DFT results

| Formula | Space group | Case | Functional | Remark | Result |
|---|---|---|---|---|---|
| amorphous indium gallium oxide with an atomic In:Ga ratio of 1:1 | - | Ga atom (bonded to 4 O; 3.66 Å from the defect) at an O vacancy with one H 2.1 Å away (charge -1; as H on metal; the missing O was bonded to 2 In and 1 Ga; the metals nearest to the vacant site are Ga at 1.6 Å, In at 2.0 Å, In at 2.2 Å, In at 3.7 Å and Ga at 3.7 Å) | r2SCAN | not checked against measurements; a learned potential made the glass; it may ionize in a larger cell; metals trap two of the electrons, and in HSE06 such forms are almost never as stable as charge +1; without the cell's charged background, about 0.2 eV higher per unit of positive charge; with the core hole its sign may differ | initial-state chemical shift of the Ga 1s binding energy from its mean in the defect-free film -0.10 eV; Ga 1s BE shift (initial state only, same atom, defective minus pristine) -0.02 eV |
| 3C-SiC (F-43m) with S on 1.56% of the Si sites (7.6×10²⁰ cm⁻³) | - | periodic array of neutral dopants, at the undoped r2SCAN lattice, site symmetry -43m, no spin-orbit coupling | r2SCAN | not checked against measurements; another form is close in energy, and other methods may prefer it | Fermi level relative to the conduction band minimum of the undoped host at the same electron concentration with a jellium background 0.644 eV |
| single Ag atom adsorbed on the Ta(110) surface at a biaxial tensile strain of 1.5% | - | - | PBEsol | the same calculation in r2SCAN+rVV10 missed its lab check on metal adatoms | energy of adsorption from the free atom (negative for stable adsorption) -3.379 eV |
| gas-phase dissociative electron attachment e⁻ + MgPh2 → MgPh⁻ + Ph | - | - | ωB97M-V//ωB97X-D3(BJ) | not checked against measurements | thermodynamic threshold (T = 0 K) 1.97 eV |
| α-Al2O3 | R-3c | Pb_Al, charge 0, spin 1/2, about C3 symmetry, nucleus: Al with 6 O at 1.88 to 1.96 Å, 2.96 Å from the atom with the most spin | r²SCAN on HSE06 geometries | - | ²⁷Al C_Q 1.94 MHz; atomic spin population (Voronoi partitioning) -0.001 electrons |
| 3C-SiC | - | Cr_C, q = +2, 2S = 2, relaxed to a structure like Cr_i + adjacent vacancy | r2SCAN | - | Cr displacement from the ideal lattice site 1.50 angstrom |
| SiH3N(CH3)2 + BBr3 → SiH2BrN(CH3)2 + BHBr2 (gas-phase ligand exchange) | - | - | ωB97X-D3(BJ) | - | ΔS_rxn at 298 K and 1 bar 3.4 J/(mol K); zero-point vibrational energy contribution to the heat of reaction 5.2 kJ mol⁻¹ |
| Zr | P6_3/mmc | Zn substituting for Zr at an ⟨a⟩-type edge dislocation on the prismatic plane, Burgers vector b = 1/3⟨11-20⟩, dislocation line ∥ [0001], glide plane (1-100), defect spacing along the line 10.2 Å | PBEsol | the same calculation in r2SCAN missed its lab check in other metals | E_b to the dislocation, positive if attractive 0.52 eV |
| gas-phase reaction Cu(P(CH3)3)Cp → Cu(P(CH3)3) + Cp | - | - | a collision-limit estimate on r²SCAN-D4//PBE0-D3(BJ) with Lindemann falloff | not checked against measurements | log10 of an upper bound on the rate constant in s⁻¹ at 300 °C, in 100 Pa of N2 -13.0 |
| O vacancy in the vicinity of the a-Al2O3/a-HfO2 interface | - | distance to interface 1 = 0.1 Å, in a-Al2O3, neighbors 1 × Al, 2 × Hf, E_F − E_VBM(a-HfO2) = 0, μ from the O2 molecule | HSE06 | one site in one model; a nearby site is lower; a lower state of another sort isn't counted; not checked against measurements | E_form(q = +1) 2.76 eV |
| missing oxygen atom with 2 added hydrogen atoms near the Ge(001)/HfO2 interface | - | 0.4 Å from the upper (001) face of Ge, interface 1, into amorphous HfO2 | HSE06 | one site in one model; the passivant doesn't stay bonded at the defect | total spin magnetization in charge state +2 0.00 μ_B |
| Cu | Fm-3m | adsorbed Br* on the (111) facet, stepped (557) face without reconstruction, close-packed A ledges with square microfacets, 12.4 Å terrace width, one Br adatom per 7.6 Å of ledge, sitting in an hcp hollow halfway across the terrace and binding 3 terrace Cu atoms | PBEsol | converged only to about 0.04 eV | work function minus that of the bare surface 0.01 eV |
| a Si dangling bond (backed by two O and one Si) near the interface of SiO2 on Si0.75Ge0.25(110) strained to Si | - | 1.4 Å into the amorphous SiO2 from interface 1, total charge 0, reaction: Si-F + H2O → Si-OH + HF | r2SCAN | one path at one site in one model; an end point may not be fully relaxed; the reactants have a lower arrangement; not checked against measurements | ΔE = E_final − E_initial -0.41 eV |
| polar Pca2₁ phase of HfO2 doped with N on 3.12% of anion sites and compensated by vacancies on 1.56% of O sites | - | single-domain (001)-oriented film, 0% biaxial strain, Hf32O61N2 supercell, axis 1 along the long axis, axis 3 along the polarization referenced to fluorite | r2SCAN | not checked against measurements | stiffness tensor element c44 92 GPa; stiffness tensor element c55 89 GPa; stiffness tensor element c66 127 GPa |
| BaSnO3(110) surface | Pm-3m | cubic perovskite structure, 17.5 Å slab, with a stepped cut in a cell of 5.84 × 8.27 Å | r2SCAN | may depend on the slab's thickness; on a k-mesh that may miss the band edges | calculated slab bandgap with surface states 1.27 eV |
| β-Si3N4(0001) with 6.0 Cl and 6.0 NH per nm² | - | etch step (*N)SiCl3 + HF(g) → *NH + SiCl3F(g) (HF breaking the last Si-N back bond; once the site has reacted with 2 HCl), 1.50 nm² cell | r²SCAN+rVV10 | includes the strain of a crowded layer | dipole change Δμ per cell along the outward surface normal (TS minus starting surface) 0.04 e Å; outward dipole difference per cell, μ_final − μ_initial, between the surfaces after and before the step, with any gaseous product desorbed 0.19 e Å |
| intermediate in the aqueous cleavage of the Ge-O bond of Ge(GeH3)3-OGeH3 (a cluster model of germanium's native oxide) by F⁻ | - | 3 further explicit waters, etchant at 1 mol/L, associative path; at this point: adduct | ωB97M-V/SMD//B3LYP-D4 | - | Ge-O Wiberg bond order (bond to the leaving group) 0.54; intrinsic atomic orbital (IAO) charge on the Ge center 0.46 e; intrinsic atomic orbital (IAO) charge of the departing oxygen -0.91 e; Wiberg bond index of the newly formed Ge–F bond 0.18 |
| gas-phase dissociative electron attachment e⁻ + LaCl2(OEt) → LaCl2⁻ + OEt | - | - | r²SCAN-D4//ωB97X-D3(BJ) | not checked against measurements; a structure keeps a stray imaginary mode | thermodynamic threshold (T = 0 K) 3.53 eV |
| hydroxylated (-111) face of monoclinic-phase ZrO2 bearing 4.5 bridging OH groups per square nanometer | - | surface Zr atom (bonded to 6 O, and to N of the adsorbate; 1.5 Å below the adsorbate-free surface's top heavy atom) beside the adsorbed product of the step O-Zr(NMe2)3* → O-Zr(NMe2)(NMeCH2)* + HNMe2 (earlier: Zr(NMe2)4 binds at O-H and loses NMe2 as HNMe2), surface coverage 0.75 nm⁻² | r²SCAN on r²SCAN+rVV10 geometries | the product may have lower forms | initial-state Bader charge of Zr (no core hole) 2.63 e; final-state Bader charge of Zr, including the core-hole charge 2.66 e |
| bixbyite Y2O3 | - | N_O-N_O pair, charge +1, spin 1/2, about C2 symmetry, nucleus: O with 4 Y at 2.23 to 2.35 Å, 3.52 Å from the atom with the most spin, mean of 2 alike | r²SCAN on HSE06 geometries | in a test radical the isotropic part was over 25% off the all-electron value | Fermi contact hyperfine coupling a_iso of ¹⁷O -0.35 MHz; anisotropic ¹⁷O hyperfine coupling constant b (A∥ = a + 2b) -0.30 MHz |
| zinc blende AlN with Be on 12.5% of the cation sites and Zr on 12.5% of the cation sites | - | stress-free, one quasi-random Al36Be6Zr6N48 cell | r²SCAN+rVV10 | not checked against measurements | ΔE relative to wurtzite 45.4 meV per formula unit |
| monoclinic HfO2 | P21/c | Ti on Hf's site next to interstitial N, net spin 1 μB at charge -2 and 0 μB at charge -3, in a metastable form at charge -2 | HISS | one charge is never the lowest (negative U); the same atoms are lower as another defect; the host also self-traps holes; such values missed their lab check | free-to-bound emission linewidth at 0 K (hole capture in charge state -3) 0.55 eV |
| transfer of one hydrogen atom from SiH3Cl* to the surface, leaving SiH2Cl*, on NiSi(111) (Ni/Si-terminated, 2.6 preadsorbed PF3/nm²) | - | surface cell area 1.16 nm² | RPBE//rev-vdW-DF2 | - | E_a of the reverse step, with the products adsorbed apart as the reference 1.88 eV; apparent activation energy relative to the gas-phase reactant 1.09 eV |
| hydroxylated anatase TiO2(001), with 4.7 terminal OH per nm² | - | N atom (bonded to 2 C, and to Ti of the surface) of intact adsorbed pyridine, coverage 0.78 per nm² | PBEsol ΔSCF on r²SCAN+rVV10 geometries | not checked against measurements; the real surface's full reconstruction is left out | N 1s core-level shift vs. N bonded to 2 C in gas-phase pyridine 0.36 eV |
| Ti2AlN | P6_3/mmc | Sb_N | r2SCAN | not checked against measurements | E_sol(Sb) vs. bulk Sb and N2 9.88 eV |
| N vacancy with added H and F near the interface of Al2O3 on GaN(0001) | - | distance from interface 1 1.5 Å, within GaN, (0001) Ga-face in contact with Al2O3 | HSE06 | one site in one model; its depth differs with its charge | total spin magnetization in charge state +2 1 μ_B; max. Hirshfeld spin per atom (Ga, q = +2) 0.26 μ_B |
| a-In–Ga–Zn–O with cation ratio In:Ga:Zn = 2:3:1 | - | O atom (bonded to 1 In and 2 Ga; 2.46 Å from the defect) at an O vacancy with one H 4.2 Å away (charge -1; as H on metal; the missing O was bonded to 2 In and 2 Ga; the metals nearest to the vacant site are In at 1.6 Å, Zn at 1.8 Å, Ga at 1.9 Å, Ga at 3.1 Å and Ga at 3.6 Å) | r2SCAN | not checked against measurements; a learned potential made the glass; it may ionize in a larger cell; metals trap two of the electrons, and in HSE06 such forms are almost never as stable as charge +1; without the cell's charged background, about 0.2 eV higher per unit of positive charge; with the core hole its sign may differ | initial-state chemical shift of the O 1s binding energy from its mean in the defect-free film -0.37 eV; O 1s BE shift (initial state only, same atom, defective minus pristine) -0.46 eV |
| (111) BaF2 | - | reaction Ba* + 2 F* + PMe3(g) → Ba vacancy + BaF2(PMe3)(g) at a top Ba atom (originally bonded to 7 F), 1.48 nm² surface cell | HSE06-D3(BJ)//r²SCAN+rVV10 | not checked against measurements | overall reaction energy per atom removed 5.24 eV |
| SiH2(NEt2)2 adsorbed on bare bixbyite In2O3(111) | - | coverage 0.56 per nm², reacted: split into SiC8H21N2 (on O) and H (on O), 1 Si-H bond opened | r²SCAN+rVV10 | not checked against measurements; electrons probably enter the slab's conduction band, so it's sensitive to the cell and method; other products may be lower | reactive adsorption energy E_ads vs. gas-phase adsorbate (more negative = stronger binding) -2.67 eV |
| the reaction Sc(cyclo[CCHCHCHCH])(Me-amd)(Cp)* → Sc(Me-amd)(Cp)* + cyclo[CCHCHCHCH]* on Sc/Si-terminated ScSi(010) (axes c < a < b) | - | Me-amd: N,N'-dimethylacetamidinate | optB88-vdW//rev-vdW-DF2 | the same calculation in rev-vdW-DF2 missed its lab check; an adsorbate's ring lies on the surface, and has nearly left its metal; the saddle is mainly another motion than the bond's breaking | energy barrier for the surface reaction from the adsorbed initial state 0.24 eV |
| gas-phase ligand exchange TaCp(CO)4 + AlCl3 → TaCl(CO)4 + AlCpCl2 | - | - | ωB97X-D3(BJ) | - | relative entropy ΔS of the singlet TS in step 1 of 2 at 298 K and 1 bar (separated reactants as zero) -194.0 J/(mol K); ΔZPVE (TS minus isolated reactants, singlet PES, step 1 of 2) 0.5 kJ mol⁻¹ |
| α-quartz SiO2 | - | C_Si-Na_i pair, charge 0, spin 1/2, about C1 symmetry, nucleus: Si with 4 O at 1.61 to 1.62 Å, 2.9 Å from the atom with the most spin | HSE06 | the isotropic part lacks core polarization | ²⁹Si Fermi contact term -50.0 MHz; anisotropic ²⁹Si hyperfine constant b (A∥ = a + 2b) -3.71 MHz |